Simulation summary

## TaIr (space group Pmma), Mg(Ir) (site 1 of 2), 1 in 12
r2SCAN meta-GGA results
length of lattice vector a: 13.82 angstrom
lattice constant b: 2.868 angstrom
cell parameter along the c axis: 4.834 angstrom
average distance from the dopant site to its 12 nearest neighbors: 2.849 angstrom
change in average atomic volume: 0.696 %

## NbRh2Al3 (space group P4/mmm), Zn(Al) (8-fold site), 1 in 12
r2SCAN meta-GGA results
length of lattice vector a: 2.955 angstrom
cell parameter along the c axis: 9.859 angstrom
average distance from the dopant site to its 8 nearest neighbors: 2.592 angstrom
change in average atomic volume: -0.027 %

## SrZnGa (space group P63/mmc), Ag(Zn), 1 in 8
GGA-PBEsol results
remark: doubtful: the k-mesh, or the interpolation on it, may be too coarse
length of lattice vector a: 4.529 angstrom
cell parameter along the c axis: 8.089 angstrom

## Hf3Zr2TiN6 (space group P-3m1), C(N) (site 2 of 3), 1 in 24
r2SCAN meta-GGA results
length of lattice vector a: 3.190 angstrom
cell parameter along the c axis: 15.62 angstrom
average distance from the dopant site to its 6 nearest neighbors: 2.258 angstrom
change in average atomic volume: 0.343 %

## beta-Ti3Au (space group Pm-3n), Ni(Au), 12.5% Ni
r2SCAN meta-GGA results
length of lattice vector a: 5.065 angstrom
average distance from the dopant site to its 12 nearest neighbors: 2.782 angstrom
change in average atomic volume: -1.137 %

## Sc3RhGa3Si2 (space group P31m), Zr(Sc), 1 in 9
r2SCAN meta-GGA results
length of lattice vector a: 6.579 angstrom
cell parameter along the c axis: 4.025 angstrom
average distance from the dopant site to its 15 nearest neighbors: 3.083 angstrom
change in average atomic volume: -0.067 %

## MgAuSe2O6 (space group P-1)
r2SCAN meta-GGA results
length of lattice vector a: 5.021 angstrom
lattice constant b: 5.021 angstrom
cell parameter along the c axis: 6.517 angstrom

## L12 titanium trialuminide (space group Pm-3m), Cd(Ti), 11.1% Cd
r2SCAN meta-GGA results
length of lattice vector a: 3.978 angstrom
average distance from the dopant site to its 12 nearest neighbors: 2.847 angstrom
change in average atomic volume: 1.649 %

## Ca2ZrSnS6 (space group P21/c)
GGA-PBEsol results
length of lattice vector a: 6.507 angstrom
lattice constant b: 6.996 angstrom
cell parameter along the c axis: 11.47 angstrom
D_calc: 3.701 g/cm^3
mean nearest-neighbor separation: 2.586 angstrom
interaxial angle β in the conventional cell: 124.0 °

## ZnSnWO6 (space group P-31c)
GGA-PBEsol results
length of lattice vector a: 5.082 angstrom
cell parameter along the c axis: 9.045 angstrom
D_calc: 7.617 g/cm^3
mean nearest-neighbor separation: 1.960 angstrom
mean Sn–neighbor distance (6 nearest neighbors): 2.078 angstrom

## RbVP2S7 (space group C2), Sb(S) (site 2 of 4), 1 in 28
r2SCAN meta-GGA results
length of lattice vector a: 8.649 angstrom
lattice constant b: 9.830 angstrom
cell parameter along the c axis: 6.642 angstrom
average nearest-neighbor distance at the doped site: 2.501 angstrom
change in average atomic volume: 2.462 %

## Sn5Ge5Si2 (space group Pm)
r2SCAN meta-GGA results
length of lattice vector a: 7.376 angstrom
lattice constant b: 4.255 angstrom
cell parameter along the c axis: 10.41 angstrom